Computed values

Crystal	Symmetry	System	Theory	Remark	Result
α-quartz silicon dioxide	P3_221, no. 154	Al_Si-F_i pair, charge +1, spin 1/2, about C1 symmetry, nucleus: O with 1 Si at 1.66 Å and 1 Al at 1.74 Å, with the most spin	r²SCAN on HSE06 geometries	a lower, rearranged state exists; HSE06, which gave the structure, may spread the hole too far; the sign means little, as η is near 1	¹⁷O quadrupole coupling constant -5.04 MHz
InGaZnO4 (IGZO)	P2/m, no. 10	V_Zn-H_i pair, Ga and Zn ordered in rows, charge 0, spin 1/2, about C1 symmetry, nucleus: O with 1 Ga at 1.94 Å and 3 In at 2.21 to 2.23 Å, 2.67 Å from the atom with the most spin	r²SCAN on HSE06 geometries	this charge is never the stable one	¹⁷O quadrupole coupling constant -1.44 MHz; spin density integrated over the atom's Voronoi cell 0.046 electrons
monoclinic hafnium dioxide	-	H_i-O_i pair, charge 0, spin 1/2, about C1 symmetry, nucleus: O with 1 H at 0.97 Å and 3 Hf at 2.26 to 2.38 Å, part of the defect, 2.02 Å from the atom with the most spin	r²SCAN on HSE06 geometries	this charge is never the stable one	¹⁷O quadrupole coupling constant 4.56 MHz; spin density integrated over the atom's Voronoi cell 0.249 electrons
HfZrO4	Pc	Al on Hf's site, polar orthorhombic phase, Hf and Zr in alternate (001) planes, charge 0, spin 1/2, about C1 symmetry, nucleus: O with 1 Al at 1.97 Å, 1 Hf at 2.04 Å and 1 Zr at 2.17 Å, 2.46 Å from the atom with the most spin	r²SCAN on HSE06 geometries	a lower, rearranged state exists	¹⁷O quadrupole coupling constant -1.52 MHz; spin density integrated over the atom's Voronoi cell 0.138 electrons
monoclinic zirconium oxide	-	point defect Zr_i, charge +3, spin 1/2, about C1 symmetry, nucleus: O with 3 Zr at 2.01 to 2.10 Å, 4.0 Å from the atom with the most spin	r²SCAN on HSE06 geometries	-	¹⁷O quadrupole coupling constant -0.94 MHz; spin density integrated over the atom's Voronoi cell 0.019 electrons
alpha-aluminium oxide	R-3c, no. 167	V_Al-H_i pair, charge -1, spin 1/2, about C1 symmetry, nucleus: O with 3 Al at 1.87 to 1.94 Å, with the most spin	r²SCAN on HSE06 geometries	-	¹⁷O quadrupole coupling constant -10.9 MHz; spin density integrated over the atom's Voronoi cell 0.667 electrons
ZnO (zinc(II) oxide)	-	N_O-N_O pair, charge -1, spin 1/2, about Cs symmetry, nucleus: O with 4 Zn at 1.96 to 2.02 Å, 3.22 Å from the atom with the most spin, mean of 2 alike	r²SCAN on HSE06 geometries	-	¹⁷O quadrupole coupling constant 0.27 MHz; spin density integrated over the atom's Voronoi cell 0.019 electrons
rutile titania	-	point defect V_O, charge 0, spin 1, about C1 symmetry, nucleus: O with 3 Ti at 1.75 to 2.03 Å, 5.78 Å from the atom with the most spin	r²SCAN on HSE06 geometries	-	¹⁷O quadrupole coupling constant 1.29 MHz; spin density integrated over the atom's Voronoi cell 0.010 electrons